Calculated properties

compound & system & theory & remark & free-surface segregation energy of an antisite atom from a substitutional site in bulk MoSi$_{2}$ to the MoSi$_{2}$ fracture surface (negative if bound) [eV] \\
\hline
Si substituting for Mo at the coincidence interface of tetragonal MoSi2(110) with β-Si3N4(0001) & one antisite atom per 0.53 nm², matched at 3:1 surface cells, rotated by 29.9°, Si3N4 strained by 3.1% and 2.8% & DFT-r2SCAN & not checked against measurements; an idealized interface, with no sites tried inside the Si3N4; the two sides sheared, so it depends on the coverage; the fracture surfaces are metastable & -4.07 \\